Calculated properties

* Ba2Pt2SnSbGe4 [Amm2]: WC (remark: doubtful: it includes the strain energy of another functional's geometry) energy of mixing from BaPtSnGe2 and BaPtSbGe2 in the I4mm structure 0.982 meV/atom